Simulation summary

According to r2SCAN-D4/SMD//B3LYP-D4, Y–O bond cleavage in YCl₂(H₂O)-OY(OH)₂(H₂O) (a cluster model of Y₂O₃) by HCl in aqueous solution (via initial addition of the incoming ligand to the metal, 1 M etchant as a preformed complex, 3 added explicit waters) (remark: this method missed its lab check; the change with temperature is unreliable; the metal has fewer neighbors than in many solids, so may react far more easily than its film; the metal may hold too few waters; ωB97M-V's barriers on metals are below measured ones; forms with a further bridge, which can be much lower, were left out) has a log₁₀(k_TST/s⁻¹) per bond (80 °C, [preassociated etchant] = 1 M) of 3.5.
According to r2SCAN-D4/SMD//B3LYP-D4, Si-Si scission by HF₂⁻(aq) (Si model cluster: Si(OH)₂F-SiH₃) (3 added explicit waters, c(etchant) = 1 mol/L, along the associative path) (remark: this method missed its lab check; the change with temperature is unreliable) has a log10 of the per-bond transition state theory rate in s⁻¹ at 80 °C in 1 M etchant of 2.5.
At the LC-ωPBE-D3(BJ)/SMD//B3LYP-D4 level, the aqueous cleavage of the B-O bond of B(OH)2-OSi(OH)3 (a cluster model of borosilicate glass) by water (helped by acetic acid) (3 further explicit waters, etchant at 1 mol/L, associative path) (remark: this method missed its lab check; the change with temperature is unreliable) shows a log10 of the per-bond transition state theory rate in s⁻¹ at 80 °C in 1 M etchant of 4.3.
According to PBE0-D3(BJ)/SMD//B3LYP-D4, the aqueous cleavage of the Si-O bond of Si(OH)3-OSO2OH (a cluster model of SiO2 in sulfuric acid) by acid hydrolysis with H3O⁺ (3 added explicit waters, c(etchant) = 1 mol/L, along the associative path) (remark: this method missed its lab check; the change with temperature is unreliable; probably too high, as the hydronium must stay beside the bond) has a log10 of the per-bond transition state theory rate in s⁻¹ at 80 °C in 1 M etchant of 6.9 and a log10 of the per-bond transition state theory rate in s⁻¹ at 160 °C in 1 M etchant of 6.0.
According to r2SCAN-D4/SMD//B3LYP-D4, Ti–O bond cleavage in TiF₃-OTi(OH)₃ (a cluster model of TiO₂) by HF in aqueous solution (microsolvated by 3 extra waters, 1 mol/L etchant, metal binds the entering ligand first) (remark: this method missed its lab check; the change with temperature is unreliable; rough, as its top isn't a saddle; the metal has fewer neighbors than in many solids, so may react far more easily than its film; the metal may hold too few waters; ωB97M-V's barriers on metals are below measured ones; forms with a further bridge, which can be much lower, were left out) has a log10 of the per-bond transition state theory rate in s⁻¹ at 80 °C in 1 M etchant of 4.7.
According to PBE0-D3(BJ)/SMD//B3LYP-D4, the aqueous cleavage of the Si-As bond of Si(OH)3-AsH2 (a cluster model of arsenic-doped silicon) by F⁻ (3 added explicit waters, c(etchant) = 1 mol/L, along the associative path) (remark: this method missed its lab check; the change with temperature is unreliable) has a log10 of the per-bond transition state theory rate in s⁻¹ at 80 °C in 1 M etchant of 4.3.
According to DLPNO-CCSD(T)/CBS//B3LYP-D4 plus ωB97M-V/SMD solvation, the aqueous cleavage of the Si-Si bond of SiH3-SiH3 (a cluster model of silicon) by F⁻ (3 added explicit waters, c(etchant) = 1 mol/L, along the associative path) (remark: this method missed its lab check; the change with temperature is unreliable) has a log10 of the per-bond transition state theory rate in s⁻¹ at 80 °C in 1 M etchant of -3.1.
According to LC-ωPBE-D3(BJ)/SMD//B3LYP-D4, the aqueous cleavage of the Ge-N bond of Ge(OH)3-NHGeH3 (a cluster model of germanium oxynitride) by HF2⁻ (3 added explicit waters, c(etchant) = 1 mol/L, along the associative path) (remark: this method missed its lab check; the change with temperature is unreliable) has a log10 of the per-bond transition state theory rate in s⁻¹ at 80 °C in 1 M etchant of 6.8.
At the r2SCAN-D4/SMD//B3LYP-D4 level, Al–O bond cleavage in AlF₂(H₂O)-OAl(OH)₂(H₂O) (a cluster model of Al₂O₃) by HF in aqueous solution (microsolvated by 3 extra waters, 1 mol/L etchant, metal binds the entering ligand first) (remark: this method missed its lab check; the change with temperature is unreliable; the metal has fewer neighbors than in many solids, so may react far more easily than its film; the metal may hold too few waters; ωB97M-V's barriers on metals are below measured ones; forms with a further bridge, which can be much lower, were left out) shows a log10 of the per-bond transition state theory rate in s⁻¹ at 80 °C in 1 M etchant of 8.8.
According to LC-ωPBE-D3(BJ)/SMD//B3LYP-D4, the aqueous cleavage of the Ge-Ge bond of GeH2(GeH3)-GeH3 (a cluster model of germanium) by water (helped by H3PO4) (3 further explicit waters, etchant at 1 mol/L, direct path with no adduct) (remark: this method missed its lab check; the change with temperature is unreliable; ωB97M-V's barriers for Ge and SiGe are far above those from measured etch rates) has a log10 of the per-bond transition state theory rate in s⁻¹ at 80 °C in 1 M etchant of -16.9 and a log10 of the per-bond transition state theory rate in s⁻¹ at 160 °C in 1 M etchant of -13.2.
According to ωB97M-V/C-PCM//B3LYP-D4, the aqueous oxidation of the Si-H bond of Si(GeH3)(SiH3)(OH)-H (a cluster model of SiGe) by HO2⁻ (3 further explicit waters, etchant at 1 mol/L, multistep oxidation) (remark: this method missed its lab check; the change with temperature is unreliable) has a log10 of the per-bond transition state theory rate in s⁻¹ at 80 °C in 1 M etchant of 3.8.
At the PBE0-D3(BJ)/SMD//B3LYP-D4 level, the aqueous cleavage of the Si-N bond of SiH2(NH2)-NHSiH3 (a cluster model of hydrogen-rich nitride or polysilazane) by water (3 further explicit waters, in pure water, associative path) (remark: this method missed its lab check; the change with temperature is unreliable; ωB97M-V's Si-N barriers are far below those from measured etch rates) shows a log10 of the per-bond transition state theory rate in s⁻¹ at 80 °C in pure H2O of 0.5 and a log10 of the per-bond transition state theory rate in s⁻¹ at 160 °C in pure H2O of 1.2.
At the LC-ωPBE-D3(BJ)/SMD//B3LYP-D4 level, the aqueous cleavage of the Si-O bond of SiF3-OSi(OSiH3)3 (a cluster model of SiO2) by OH⁻ (3 further explicit waters, etchant at 1 mol/L, associative path) (remark: this method missed its lab check; the change with temperature is unreliable) shows a log10 of the per-bond transition state theory rate in s⁻¹ at 80 °C in 1 M etchant of 2.7.
At the LC-ωPBE-D3(BJ)/SMD//B3LYP-D4 level, the aqueous oxidation of the Si-Si bond of SiF-Si under the dimer of a nine-atom cage cut from Si(100) and capped with H (a cluster model of silicon) by H2O2 (3 additional explicit water molecules, 1 M etchant, stepwise oxidation) (remark: this method missed its lab check; the change with temperature is unreliable) shows a log10 of the per-bond transition state theory rate in s⁻¹ at 80 °C in 1 M etchant of -4.1.
At the r2SCAN-D4/SMD//B3LYP-D4 level, aqueous-phase Ge–H bond cleavage by H2O in a Ge(GeH₃)₂F–H cluster representing germanium (+3 explicit H2O, pure H2O, associative) (remark: this method missed its lab check; the change with temperature is unreliable; ωB97M-V's barriers for Ge and SiGe are far above those from measured etch rates) shows a log10 of the per-bond transition state theory rate in s⁻¹ at 80 °C in pure H2O of -5.2 and a log10 of the per-bond transition state theory rate in s⁻¹ at 160 °C in pure H2O of -3.5.
At the DLPNO-CCSD(T)/CBS//B3LYP-D4 plus ωB97M-V/SMD solvation level, the aqueous oxidation of the Si-C bond of Si(OH)3-CH3 (a cluster model of a low-k organosilicate) by H2O2 with F⁻ (nonconcerted oxidation, 3 additional explicit H₂O, 1 M preformed etchant complex) (remark: this method missed its lab check; the change with temperature is unreliable) shows a log₁₀(k_TST/s⁻¹) per bond (80 °C, [preassociated etchant] = 1 M) of -10.4.
According to r2SCAN-D4/SMD//B3LYP-D4, Si-Si bond cleavage in Si(OH)₃-SiH₃ (a cluster model of silicon) by F⁻ in aqueous solution (2 added explicit waters, c(etchant) = 1 mol/L, along the associative path) (remark: this method missed its lab check; the change with temperature is unreliable; B3LYP-D4 and ωB97M-V disagree, so the saddle may be misplaced) has a log10 of the per-bond transition state theory rate in s⁻¹ at 80 °C in 1 M etchant of 6.3.
According to r2SCAN-D4/SMD//B3LYP-D4, Si-Cl scission by OH⁻ (aq., SiH₂(SiH₃)-Cl cluster for post-halogen-etch Si) (microsolvated by 3 additional H2O, c(etchant) = 1 mol/L, direct path without an adduct) (remark: this method missed its lab check; the change with temperature is unreliable; rough, as its top isn't a saddle) has a log10 of the per-bond transition state theory rate in s⁻¹ at 80 °C in 1 M etchant of 7.4.
According to PBE0-D3(BJ)/SMD//B3LYP-D4, the aqueous cleavage of the Si-O bond of Si(CH3)3-OSiH3 (a cluster model of a low-k organosilicate) by two HF (3 further explicit waters, etchant at 1 mol/L, its parts already together, direct path with no adduct) (remark: this method missed its lab check; the change with temperature is unreliable) has a log₁₀(k_TST/s⁻¹) per bond (80 °C, [preassociated etchant] = 1 M) of -2.6.
At the PBE0-D3(BJ)/SMD//B3LYP-D4 level, the aqueous cleavage of the B-N bond of B(NH2)(OH)-NHB(NH2)2 (a cluster model of boron nitride) by OH⁻ (3 added explicit waters, c(etchant) = 1 mol/L, along the associative path) (remark: this method missed its lab check; the change with temperature is unreliable) shows a log10 of the per-bond transition state theory rate in s⁻¹ at 80 °C in 1 M etchant of -1.5.
At the r2SCAN-D4/SMD//B3LYP-D4 level, the aqueous cleavage of the Si-Si bond of SiH(OH)-SiH2 in the ring SiH(OH)(SiH2)3 (a cluster model of amorphous silicon) by HF2⁻ (3 added explicit waters, c(etchant) = 1 mol/L, along the associative path) (remark: this method missed its lab check; the change with temperature is unreliable) shows a log10 of the per-bond transition state theory rate in s⁻¹ at 80 °C in 1 M etchant of 5.4.
According to r2SCAN-D4/SMD//B3LYP-D4, the aqueous cleavage of the Si-O bond of Si(OH)3-OB(OH)3⁻ (a cluster model of borosilicate glass) by F⁻ (3 added explicit waters, c(etchant) = 1 mol/L, along the associative path) (remark: this method missed its lab check; the change with temperature is unreliable; continuum solvation is poor at so high a charge) has a log10 of the per-bond transition state theory rate in s⁻¹ at 80 °C in 1 M etchant of 0.7.
At the ωB97M-V/C-PCM//B3LYP-D4 level, the cleavage of the W–O bond by aqueous OH⁻ in the WO₂(OH)-OWO₂OH cluster model of WO₃ (with 3 extra water molecules treated explicitly, 1 mol L⁻¹ etchant, via hydrolysis) (remark: this method missed its lab check; the change with temperature is unreliable; the metal has fewer neighbors than in many solids, so may react far more easily than its film; the metal may hold too few waters; ωB97M-V's barriers on metals are below measured ones; forms with a further bridge, which can be much lower, were left out) shows a log10 of the per-bond transition state theory rate in s⁻¹ at 80 °C in 1 M etchant of 3.3.
According to r2SCAN-D4/SMD//B3LYP-D4, HF-mediated Ge–O cleavage of GeF₃-OSiH₃ in water (cluster model for the oxide of SiGe) (3 added explicit waters, c(etchant) = 1 mol/L, along the associative path) (remark: this method missed its lab check; the change with temperature is unreliable) has a log10 of the per-bond transition state theory rate in s⁻¹ at 80 °C in 1 M etchant of 6.6.
According to PBE0-D3(BJ)/SMD//B3LYP-D4, the aqueous cleavage of the Ge-H bond of GeH3-H by OH⁻ (3 further explicit waters, etchant at 1 mol/L, associative path) (remark: this method missed its lab check; the change with temperature is unreliable; rough, as its top isn't a saddle; ωB97M-V's barriers for Ge and SiGe are far above those from measured etch rates) has a log10 of the per-bond transition state theory rate in s⁻¹ at 80 °C in 1 M etchant of -5.9.
At the PBE0-D3(BJ)/SMD//B3LYP-D4 level, the aqueous cleavage of the Si-N bond of SiH(OH)2-NHSiH3 (a cluster model of silicon nitride) by acid hydrolysis with H3O⁺ (3 further explicit waters, etchant at 1 mol/L, associative path) (remark: this method missed its lab check; the change with temperature is unreliable; the vibrations don't confirm a saddle; ωB97M-V's Si-N barriers are far below those from measured etch rates) shows a log10 of the per-bond transition state theory rate in s⁻¹ at 80 °C in 1 M etchant of 5.1 and a log10 of the per-bond transition state theory rate in s⁻¹ at 160 °C in 1 M etchant of 4.8.
At the r2SCAN-D4/SMD//B3LYP-D4 level, V–O bond cleavage in VO(OH)₂-OVO(OH)₂ (a cluster model of V₂O₅) by HCl in aqueous solution (via initial addition of the incoming ligand to the metal, 1 M etchant as a preformed complex, 3 added explicit waters) (remark: this method missed its lab check; the change with temperature is unreliable; the metal has fewer neighbors than in many solids, so may react far more easily than its film; the metal may hold too few waters; ωB97M-V's barriers on metals are below measured ones; forms with a further bridge, which can be much lower, were left out) shows a log₁₀(k_TST/s⁻¹) per bond (80 °C, [preassociated etchant] = 1 M) of 3.8.
At the r2SCAN-D4/SMD//B3LYP-D4 level, the aqueous cleavage of the Si-Si bond of Si(SiH3)2(OH)-SiH3 (a cluster model of silicon) by water (3 further explicit waters, in pure water, associative path) (remark: this method missed its lab check; the change with temperature is unreliable) shows a log10 of the per-bond transition state theory rate in s⁻¹ at 80 °C in pure H2O of -3.4 and a log10 of the per-bond transition state theory rate in s⁻¹ at 160 °C in pure H2O of -1.9.
According to LC-ωPBE-D3(BJ)/SMD//B3LYP-D4, aqueous-phase Si–N bond cleavage by H2O in the silicon nitride model cluster Si(OH)₃-NHSiH₃ (+3 explicit H2O, pure H2O, associative) (remark: this method missed its lab check; the change with temperature is unreliable; ωB97M-V's Si-N barriers are far below those from measured etch rates) has a log10 of the per-bond transition state theory rate in s⁻¹ at 80 °C in pure H2O of -1.6 and a log10 of the per-bond transition state theory rate in s⁻¹ at 160 °C in pure H2O of -0.7.
At the DLPNO-CCSD(T)/CBS//B3LYP-D4 plus ωB97M-V/SMD solvation level, the solution-phase Si-Si bond oxidation of SiH₂(SiH₃)-SiH₃ (Si cluster model, oxidizer: H₂O₂, solvent: water) (3 additional explicit water molecules, 1 M etchant, stepwise oxidation) (remark: this method missed its lab check; the change with temperature is unreliable) shows a log10 of the per-bond transition state theory rate in s⁻¹ at 80 °C in 1 M etchant of -9.5.
At the ωB97M-V/C-PCM//B3LYP-D4 level, Si–Si bond scission in SiH₂(OH)-Si(GeH₃)₃ (SiGe cluster model) by aqueous F⁻ (3 added explicit waters, c(etchant) = 1 mol/L, along the associative path) (remark: this method missed its lab check; the change with temperature is unreliable) shows a log10 of the per-bond transition state theory rate in s⁻¹ at 80 °C in 1 M etchant of 5.7.
According to r2SCAN-D4/SMD//B3LYP-D4, the aqueous cleavage of the Si-N bond of SiH(NH2)2-NHSiH3 (a cluster model of hydrogen-rich nitride or polysilazane) by HF2⁻ (3 further explicit waters, etchant at 1 mol/L, associative path) (remark: this method missed its lab check; the change with temperature is unreliable; probably overstates the barrier, as another protonated group would leave first; ωB97M-V's Si-N barriers are far below those from measured etch rates) has a log10 of the per-bond transition state theory rate in s⁻¹ at 80 °C in 1 M etchant of 3.0.